We ran r2SCAN+rVV10 on the (103) surface of Ba3PN in Pnma and found that its surface energy is 0.6 J/m2. When dissolved hydrogen in molybdenum containing 1000 parts per million rhodium at 100 °C is calculated with PBE with harmonic transition-state theory and trapping, the log10 of the apparent D in m²/s is -9.911.